According to r2SCAN meta-GGA, O solutes at the asymmetric Σ75 52.2° (3 -4 0)/(2 -11 10) interface in fcc Cu (minimum-energy arrangement found, solute density 2.09 atoms nm⁻²) (remark: not checked against measurements; the solute changed the boundary's structure) has a segregation energy from its most stable site in bulk Cu (negative if bound) (mean per solute atom) of -1.28 eV. At the HSE06 on r²SCAN geometries level, an In atom (neighbours O at 2.10, 2.12, 2.18, 2.24, 2.26 and 2.44 Å; nearest metal Ga at 3.06 Å; 4.8 Å from the defect) at an O vacancy holding one H (charge 0; as H on metal; the missing O was bonded to 1 In and 2 Ga; nearest metals In at 1.6 Å, Ga at 2.0 Å, Ga at 2.7 Å, Ga at 3.5 Å and In at 3.7 Å) in amorphous indium gallium oxide with an atomic In:Ga ratio of 1:1 (remark: not checked against measurements; a learned potential made the glass; this method's Ga and In couplings were 30 to 70% too small in two measured radicals; the isotropic part lacks core polarization; this form is never the stable one in HSE06) shows an isotropic ¹¹⁵In hyperfine coupling of 43.0 MHz, a principal ¹¹⁵In hyperfine value (smallest in size) of 40.4 MHz, a principal ¹¹⁵In hyperfine value (middle in size) of 41.1 MHz and a principal ¹¹⁵In hyperfine value (largest in size) of 47.6 MHz.